orthorhombic Y₃Ge₅
functional: PBEsol
formation energy: -0.81 eV per atom

SeO₂ in P4₂/mbc
functional: r2SCAN+rVV10
formation energy: -0.75 eV per atom
experimental value: formation enthalpy -225.4 kJ/mol (tetragonal, 298.15 K)

As₃Se₂ in R3̄m
functional: rev-vdW-DF2
formation energy: -0.03 eV per atom

ThCoBN in P4/nmm, NSP calculation
functional: r2SCAN
formation energy: -1.07 eV per atom

Cu3As in Pm-3m
functional: r2SCAN
formation energy: 0.04 eV per atom
experimental value: Cu3As (phase not stated): formation enthalpy -11.715 kJ/mol (298.15 K)

Sr₃Pd₄As₄ in Pmmm
functional: r2SCAN
formation energy: -1.00 eV per atom

Na₃VO₃S in R3c
functional: r2SCAN
formation energy: -2.12 eV per atom

ScAsS in Pnma
functional: r2SCAN+rVV10
formation energy: -1.56 eV per atom

TbAgSe₂ in I4₁md
functional: rev-vdW-DF2
formation energy: -1.18 eV per atom

Ca2Pt3Si5 in Ibam
functional: r2SCAN
formation energy: -0.88 eV per atom

LaAl₅ in Cmcm
functional: r2SCAN
formation energy: -0.28 eV per atom

InSn₂Te₃ in P3̄m1
functional: r2SCAN
formation energy: -0.29 eV per atom